Formula, Space group, System, Method, Remark, Seebeck coefficient at 900 K (doping 1e+18 per cm³) [μV/K], Seebeck coefficient at 900 K (doping 1e+19 per cm³) [μV/K], Seebeck coefficient at 900 K (doping 1e+20 per cm³) [μV/K], Seebeck coefficient at 900 K (doping 1e+21 per cm³) [μV/K]
GaAlS3, Cc, electrons, r²SCAN + SOC, -, -736, -539, -348, -175
Ba2ZnBiP, P2_1/m, holes, r²SCAN + SOC, "The undoped crystal's own electrons and holes change the coefficient by 10 μV/K or more up to 10¹⁸ per cm³ at 600 K and up to 10¹⁹ at 900 K, and the second set's often at heavier doping and lower temperature too. Those values hang on the gap, and on giving electrons and holes the same relaxation time. r2SCAN usually makes a gap too narrow. HSE06 gives these bands a gap of 0.64 eV", 130, 217, 151, 25